Calculated properties

Task: estimate the r2SCAN+U result for FeAsO4 (space group P3121).
Answer: mean net atomic charge of Fe from Bader analysis 1.95 e, mean net atomic charge of As from Bader analysis 2.89 e and mean net atomic charge of O from Bader analysis -1.21 e

Q: What does r2SCAN shifted to the HSE06 gap give for monoclinic K2Li2NpO4 (space group C2/m, No. 12)?
A: The 589 nm refractive index for polarization 12° off the c-axis is 1.74, the refractive index at 589 nm in a direction 10° from the a axis is 1.80 and the b-axis refractive index at 589 nm is 1.83.

Q: What does r2SCAN+rVV10 give for monoclinic La6Bi2PTe3 (space group C2/m, No. 12)?
A: The DOS at E_F is 0.41 per eV per atom.

Q: What does r2SCAN+rVV10 give for trigonal PbAm3I8 (space group P3m1, No. 156)?
A: The m_h (∥ ab) is 2.2 mₑ.

Q: What does r2SCAN+rVV10 give for monoclinic C12H12Cl4Cu2N6 (space group C2/c, No. 15)?
A: The d_NN(N–H) is 1.02 Å, the d_NN(C–H) is 1.08 Å, the d_NN(C–N) is 1.32 Å, the d_NN(Cu–N) is 1.99 Å, the d_NN(Cu–Cl) is 2.25 Å and the d_NN(H–Cl) is 2.26 Å.

Q: What does r2SCAN+U+rVV10 give for monoclinic CoC4O4·4H2O (space group C2/c, No. 15)?
A: The cobalt 3d occupation number per atom is 7.2, the VBM-referenced center of mass of the occupied Co 3d partial DOS is -2.67 eV, the hydrogen 1s occupation number per atom is 0.4, the VBM-referenced center of mass of the occupied H 1s partial DOS is -8.22 eV, the carbon 2p occupation number per atom is 2.2 and the VBM-referenced center of mass of the occupied C 2p partial DOS is -6.36 eV.

Task: estimate the DFT-HSE06 result for triclinic NaHAt (space group P-1, No. 2).
Answer: calculated smallest direct gap 4.13 eV, calculated band-gap energy (incl. SOC) 3.32 eV and calculated SOC-corrected minimum direct gap 3.32 eV

Task: estimate the DFT-r2SCAN result for Pt2HfGe (space group Cmcm).
Answer: DOS at E_F 0.42 per eV per atom

Task: estimate the DFT-r2SCAN result for tetragonal Zr3NbZn2 (space group P4/mmm, No. 123).
Answer: CIELAB lightness 77, color coordinate a* 1, b* -3 and metric chroma C*_ab 3

Task: estimate the DFT-r2SCAN result for NiRh12Ir3 (space group P4/mmm).
Answer: magnetic moment 0.12 μB per atom

Task: estimate the DFT-r2SCAN result for V2Ru3Ir3 (space group Pm).
Answer: calculated band-gap energy (incl. SOC) 0.00 eV

Task: estimate the DFT-r2SCAN result for orthorhombic HfZr2N (space group Cmc21, No. 36).
Answer: magnitude of the N quadrupole coupling constant 0.325 MHz and highest N NQR frequency 0.288 MHz